Computed values

Task: estimate the transition-state theory on r2SCAN+rVV10 (no better than guessing on published processes) result for the initial uptake of RuO4 after the inhibitor pyrrole (100 Pa; a layer with a one-molecule gap in each cell wherever it stays) on clean TiN(100) versus amorphous SiO2 with a surface OH density of 4.1 per nm² (partial pressure of the precursor: 10 Pa) (remark: this method missed its lab check on sticking probabilities; first steps on ideal surfaces, not a film's selectivity; one patch of a glass that a learned potential made; the limits are for a further step that takes 1 s or no time; the slab has a lower form; this approach missed its lab check on selectivity; uptake on SiO2 is rough; uptake on TiN(100) may be too high).
Answer: lower bound of log10 of the TiN(100)-to-SiO2 uptake-rate ratio at 150 °C 11.3, lower bound of log10 of the TiN(100)-to-SiO2 uptake-rate ratio at 250 °C 10.0, lower bound of log10 of the TiN(100)-to-SiO2 uptake-rate ratio at 350 °C 9.1, upper bound of the log10 uptake-rate ratio of TiN(100) to SiO2 at 150 °C 23.4, upper bound of the log10 uptake-rate ratio of TiN(100) to SiO2 at 250 °C 22.0 and upper bound of the log10 uptake-rate ratio of TiN(100) to SiO2 at 350 °C 21.1